zinc-blende BN, substitutional carbon on the boron site neighboring a boron monovacancy, charge +1, spin 3/2, about Cs symmetry, nucleus: B with 4 N at 1.53 to 1.57 Å, 3.08 Å from the atom with the most spin, mean of 2 alike
functional: r2SCAN on HSE06 geometries
remark: in a test radical the isotropic part was over 25% off the all-electron value
isotropic ¹¹B hyperfine coupling a: -7.24 MHz
axial ¹¹B hyperfine coupling b (A∥ = a + 2b): 1.00 MHz